{"compound": "B11 TiCu", "system": "+2.25% shear strain between [001] and [100]", "method": "DFT (r2SCAN)", "density of states within about 0.2 eV of the Fermi energy [states/eV per atom]": 0.580, "Fermi-surface average of v_F [10⁵ m/s]": 3.850, "ΔE vs. the undeformed cell [meV atom⁻¹]": 1.928, "τ [GPa]": 1.966}